Q: What does optB86b-vdW give for the (100) surface of MgLaIrSi2 (I-4m2) (6.2 Å film)?
A: The near-Fermi-level density of states (DOS, window half-width ≈ 0.2 eV) is 0.613 states/eV per atom.